Relaxed structures from a DFT study of the gas-phase reaction MoO2(acac)2 + Si(NH2)3 → MoO(acac)2 + Si(O)(NH2)3; second reactant: a molecular model of a K centre, surface modeled: silicon nitride, acac: acetylacetonate

They can include metastable forms and fragments. Learned potentials proposed many of the starting structures.

The products' complex (10 C, 20 H, 1 Mo, 3 N, 6 O and 1 Si atoms, doublet), relaxed in ωB97X-D3(BJ):
41
pbc="F F F"
Mo 0.05 -0.357 1.458
C -0.26 -4.544 0.485
H 0.576 -4.925 1.091
H -0.374 -5.161 -0.416
H -1.17 -4.617 1.099
C -0.012 -3.096 0.159
O 0.188 -2.351 1.19
C 0.018 -2.657 -1.159
H -0.163 -3.391 -1.945
C 0.35 -1.334 -1.548
C 0.407 -0.996 -3.017
H -0.548 -0.51 -3.275
H 1.217 -0.276 -3.201
H 0.536 -1.885 -3.65
O 0.596 -0.397 -0.742
C 0.62 3.821 0.393
H -0.107 3.773 -0.433
H 0.103 4.273 1.253
H 1.472 4.45 0.105
C 1.031 2.419 0.754
O 0.046 1.648 1.049
C 2.376 2.054 0.757
H 3.107 2.816 0.487
C 2.865 0.777 1.116
C 4.349 0.522 1.12
H 4.569 -0.265 0.381
H 4.641 0.133 2.107
H 4.934 1.42 0.885
O 2.146 -0.213 1.446
O -1.722 -0.434 0.783
O -0.075 -0.308 3.105
N -4.322 -0.101 -0.351
H -4.376 -0.738 -1.13
H -4.972 -0.347 0.379
Si -2.805 0.569 0.073
N -3.181 1.772 1.239
H -2.435 2.156 1.798
H -3.905 2.448 1.059
N -2.096 1.006 -1.443
H -1.099 1.168 -1.444
H -2.578 1.68 -2.019

The products' complex (10 C, 20 H, 1 Mo, 3 N, 6 O and 1 Si atoms, doublet), relaxed in ωB97X-V:
41
pbc="F F F"
Mo 0.058 -0.333 1.458
C -0.263 -4.532 0.494
H 0.568 -4.904 1.114
H -0.363 -5.156 -0.405
H -1.181 -4.606 1.099
C -0.019 -3.083 0.162
O 0.159 -2.33 1.19
C 0.027 -2.652 -1.161
H -0.136 -3.391 -1.947
C 0.351 -1.325 -1.546
C 0.423 -0.98 -3.013
H -0.527 -0.485 -3.279
H 1.241 -0.264 -3.185
H 0.552 -1.867 -3.65
O 0.576 -0.386 -0.732
C 0.678 3.848 0.417
H -0.046 3.82 -0.414
H 0.159 4.293 1.282
H 1.538 4.473 0.143
C 1.073 2.437 0.762
O 0.078 1.672 1.046
C 2.416 2.056 0.759
H 3.157 2.812 0.497
C 2.886 0.766 1.1
C 4.366 0.485 1.1
H 4.571 -0.309 0.364
H 4.654 0.096 2.089
H 4.966 1.373 0.86
O 2.152 -0.217 1.421
O -1.728 -0.377 0.808
O -0.039 -0.288 3.107
N -4.337 -0.171 -0.349
H -4.369 -0.821 -1.12
H -4.99 -0.421 0.378
Si -2.85 0.564 0.07
N -3.275 1.773 1.214
H -2.557 2.165 1.805
H -4.01 2.435 1.02
N -2.149 0.996 -1.451
H -1.158 1.197 -1.454
H -2.654 1.635 -2.051
